Simulation summary

When K2Hf2Br5Cl (space group Amm2) is calculated with r2SCAN meta-GGA, the calculated band-gap energy is 0.00 eV.

We ran HSE12s on a beryllium substitutional on cobalt in L12 TaCo3 (1 in 24) and found that its average DOS within approximately ±0.4 eV of the Fermi level is 0.310 states/eV per atom.